Simulation summary

amorphous InGaZnO4 of low density (5.53 g/cm³), Zn atom (bonded to 4 O; 3.45 Å from the defect) at an O vacancy (charge 0; the missing O was bonded to 1 Ga and 3 Zn; nearest metals Zn at 1.7 Å, Ga at 1.8 Å, Zn at 2.2 Å, Zn at 3.3 Å and Zn at 3.5 Å) / HSE06 on r2SCAN geometries (remark: such values missed their lab check; a learned potential made the glass; the sign means little, as η is near 1) / quadrupole coupling C_Q of ⁶⁷Zn -27.1 MHz
Pca2₁ Hf0.5Zr0.5O2 with 6.25% Gd on cation sites, compensated by vacancies on 1.56% of O sites, (001) film, in-plane biaxial strain -1%, a single quasi-random Hf15Zr15Gd2O63 configuration, best (lowest) unconstrained path found for reversing P in 32 f.u. / HSE06 on r2SCAN+rVV10 geometries (remark: not checked against measurements) / switching barrier 33.2 meV per formula unit
the gas-phase dissociation Si(OH)2(OMe) → Si(OH)(OMe) + OH / PBE0-D3(BJ)//ωB97X-D3(BJ) (remark: not checked against measurements) / bond dissociation energy at 0 K 3.42 eV
gallium substituted for one titanium atom lying 4.2 Å beneath the aluminum-terminated (110) surface of gamma TiAl, indices in the basis of the four-atom cell's lattice vectors / BEEF-vdW on rescaled rev-vdW-DF2 geometries (remark: the same calculation in rev-vdW-DF2 missed its lab check on pure metals) / substitution energy (Ga taken from gaseous GaH3 minus 3/2 H2, Ti returned to solid Ti) -1.23 eV
aq. reaction producing CH3COOH + Si(OH)3(OCH3) from CH3C(O)OOH + Si(OH)3(CH3), non-ionized species at 1 mol·L⁻¹ in pure water, solvent not modeled explicitly / PBE0-D3(BJ)/SMD//B3LYP-D4 (remark: checked against only a few measurements) / Gibbs energy of reaction at 25 °C -321.0 kJ/mol
a-In–Ga–Zn–O with cation ratio In:Ga:Zn = 2:2:1, O atom (bonded to 2 Ga and 1 Zn; 3.88 Å from the defect) at interstitial H (charge -1; as a hydroxyl; nearest metals Zn at 2.5 Å, Ga at 2.5 Å, In at 2.7 Å, Ga at 2.8 Å and Ga at 2.8 Å) / DFT (r2SCAN) (remark: such values missed their lab check; a learned potential made the glass; metals trap two of the electrons, and in HSE06 such forms are almost never as stable as charge +1) / quadrupole coupling C_Q of ¹⁷O 5.43 MHz / field-gradient asymmetry η 0.47
cyclic adsorbate cyclo[CH2CH2CH2CH2CH2CH2] on an Ir(211) slab / rev-vdW-DF2 / longest C-C bond length within the adsorbate 1.53 Å / C-H bond length within the adsorbate 1.15 Å
TiSi2 (Fddd), isolated 1.24 nm thick (010) slab, axes a, b, c in order of increasing length, 18 layers of atoms, two Si-terminated surfaces each truncated 0.72 Å above the next Ti layer, T = 300 K, J ∥ [100], using atomic-sphere projection weights / DFT (r2SCAN) / share of the ballistic conductance (layer 1 from the top, Si) 2.3 % / share of the ballistic conductance (layer 2 from the top, Ti) 16.1 % / share of the ballistic conductance (layer 3 from the top, Si) 1.6 % / share of the ballistic conductance (layer 4 from the top, Si) 1.3 % / share of the ballistic conductance (layer 5 from the top, Ti) 12.0 % / share of the ballistic conductance (layer 6 from the top, Si) 1.2 %
o-HfO2 (Pca21), H interstitial / hybrid DFT (HSE06) (remark: a lower state may be missing) / highest stable charge 1 e / lowest stable charge -1 e
ligand-exchange equilibrium [Ga(H2O)6]³⁺ + SO3²⁻ ⇄ [Ga(SO3)(H2O)5]⁺ + H2O in aqueous medium, ligand, in any protonation state: sulfite / PBE0-D3(BJ)/SMD//B3LYP-D4 with no outer waters (remark: the same calculation in ωB97M-V/SMD missed its lab check; the method's mean absolute error on like measurements is 8.8 log units) / log10 of the binding constant at 25 °C 28.2
monocation [Ga(C6H6O7)(H2O)4]⁺ in water solution, octahedral, singlet, ligand bound by 1 alcohol O and 1 carboxyl O, protonated at carboxyl O ×2; ligand, in any protonation state: citrate / B3LYP-D4/C-PCM with no outer waters / bond length from Ga to the ligand's alcohol O 1.896 Å / bond length from Ga to the ligand's carboxyl O 1.946 Å / shortest bond length from Ga to water 2.025 Å / longest bond length from Ga to water 2.052 Å
CH2NH2* dissociation into CH2* + NH2* on the silicon-terminated (210) surface of TiSi (b < c < a setting) / rev-vdW-DF2 (remark: not checked against measurements) / reaction energy (each species adsorbed separately) -0.60 eV
sinoite (Si2N2O), N vacancy, lowest-energy structure taken separately for each charge / DD-r2SCAN (remark: the same atoms are lower as another defect; the supercell may bias an open shell's anisotropy; not checked against measurements) / slope of the formation energy with tensile biaxial strain in the (001) plane (charge 0) -42 meV/% / slope of the formation energy with tensile strain under uniaxial stress along [100] (charge 0) 9 meV/%
baddeleyite (ZrO2), H-Si pair (H_i–Si_Zr), charge -1, atom: Si with 1 H at 1.40 Å and 3 O at 1.63 to 1.66 Å, part of the defect / DFT (r2SCAN) / Bader charge of Si (ground state) 3.03 e
F on C's site in a stack of monoclinic HfO2(001) between Ti3AlC(001) electrodes, 2.1 Å inside the electrode from interface 1, at a site bonded to 6 Ti, 7.5×10¹³ per cm² / hybrid DFT (HSE06) (remark: one site in one model; includes a wider rearrangement of the stack; run without spin; only its sign was checked against measurements) / shift of the electron barrier (positive if the effective work function rises) 0.01 eV
reaction of adsorbed H2 with adsorbed Cl to give adsorbed HCl and adsorbed H on Si-terminated PtSi(011) (lattice constants b < a < c) / r2SCAN+rVV10//rev-vdW-DF2 (remark: not checked against measurements) / reaction energy (each species adsorbed separately) 0.70 eV
Cu on Ta's site in amorphous Ta50N32O18, mean over sites / RPBE on r2SCAN geometries (remark: not checked against measurements; a learned potential made the glass; only 2 sites gave a value; sites were chosen for an easy hop of the host's atom) / barrier to hop into a neighbouring Ta vacancy 0.84 eV / activation energy of the vacancy hop relative to Ta's own (barrier difference less binding) -0.89 eV
Si0.5Ge0.5(100)-(2×1), with one Cl on each dimer atom, etch step (*Ge)(*GeCl)(*Si)SiCl + HCl(g) → (*Ge)(*GeCl)SiCl2 + *SiH (HCl breaking the Si-Si back bond), 1.22 nm² surface cell / transition-state theory on rev-vdW-DF2//r2SCAN+rVV10 (remark: r2SCAN+rVV10 missed its lab check on barriers; one random arrangement of the alloy) / log10 of the rate of crossing the barrier in s⁻¹ (from the gas at 1 Torr, per free site, 25 °C) -20.2 / log10 of the rate of crossing the barrier in s⁻¹ (from the gas at 1 Torr, per free site, 250 °C) -10.3 / log10 of the rate of crossing the barrier in s⁻¹ (from the gas at 1 Torr, per free site, 600 °C) -4.9 / log10 of the rate constant of crossing the barrier in s⁻¹ (from the adsorbed state, 25 °C) -13.4
acid ionization [AuCl(H2O)](aq) ⇌ H⁺(aq) + [AuCl(OH)]⁻(aq) / PBE0-D3(BJ)/SMD//B3LYP-D4 with 12 explicit outer waters (remark: the same calculation in ωB97M-V/SMD missed its lab check; the method's mean absolute error on like measurements is 2.2 log units) / pKa at 25 °C 5.8
beta-Ga2O3 (C2/m), N on O's site next to interstitial H, charge +1, spin 1/2, on the O site with 3 Ga at a mean 1.87 Å, about C1 symmetry, nucleus: Ga with 5 O at 1.95 to 2.11 Å and 1 N at 1.96 Å, 1.96 Å from the atom with the most spin / DD-PBE0 on HSE06 geometries (remark: this charge is never the stable one; the isotropic part lacks core polarization) / isotropic ⁶⁹Ga hyperfine coupling a -107 MHz / axial ⁶⁹Ga hyperfine coupling b (A∥ = a + 2b) 1.97 MHz
gas-phase dissociative electron attachment e⁻ + OiPr → iPr + O⁻, parent molecule: isopropoxyl radical / CCSD(T)//ωB97X-D3(BJ) (remark: not checked against measurements) / thermochemical threshold energy at 0 K 2.47 eV
CrB-type ScSi / PBEsol + Boltzmann transport (remark: the same calculation in r2SCAN missed its lab check) / electron mean free path at 295 K, as ρλ over the phonon-limited resistivity (along a) 8.92 nm / electron mean free path at 295 K, as ρλ over the phonon-limited resistivity (along b) 10.1 nm / electron mean free path at 295 K, as ρλ over the phonon-limited resistivity (along c) 8.11 nm / current-weighted electron mean free path at 295 K (along a) 9.22 nm / current-weighted electron mean free path at 295 K (along b) 10.4 nm / current-weighted electron mean free path at 295 K (along c) 8.70 nm
freestanding (100)-oriented film of TiO2 in the α-PbO2 structure (Pbcn, 4 cation layers thick), indices defined for lattice constants 4.5, 5.5, 4.9 Å, nothing adsorbed / r2SCAN+rVV10 (remark: not checked against measurements; rough) / energy of a triplet state above the singlet 3.4 eV
HCOO adsorbed on Rh(111), surface cell area 1.01 nm² / RPBE//rev-vdW-DF2 (remark: at best metastable in rev-vdW-DF2; a forced packing, past saturation) / mean formation energy per adsorbate (10.9 per nm², against H2O(g), CH4(g) and H2(g)) 3.39 eV / mean formation energy per adsorbate (11.9 per nm², against H2O(g), CH4(g) and H2(g)) 3.83 eV